Calculated properties

crystal; system; method; remark; result
amorphous In-Ga-Zn oxide (In:Ga:Zn = 5:1:3); O atom (bonded to 1 In, 1 Ga and 2 Zn at 1.83 to 2.31 Å), defect-free, quenched sample 4; r2SCAN; "such values missed their lab check; a learned potential made the glass"; "¹⁷O QCC (C_Q) 2.61 MHz; quadrupole asymmetry parameter η 0.55"
the reaction Al(C2H5)3* → Al(C2H5)2* + C2H5* on Al-terminated RuAl(100) precovered with 15.8 O per nm²; 1.07 nm² cell; r2SCAN+rVV10//rev-vdW-DF2; "the same calculation in rev-vdW-DF2 missed its lab check on clean surfaces' barriers; the surface itself rearranges; may include a further rebuilding of the surface"; E_a,app (from the gas-phase reactant) -2.13 eV